TiNb$_{4}$Ru$_{5}$ intermetallic (P4/mmm, no. 123) (+1.8% shear strain between [001] and [100]) was studied in r²SCAN, where its average DOS within approximately ±0.2 eV of the Fermi level equals 0.976 states/eV per atom, its E$_{strained}$ − E$_{unstrained}$ equals 0.891 meV atom⁻¹ and its τ$_{shear}$ equals 1.013 GPa.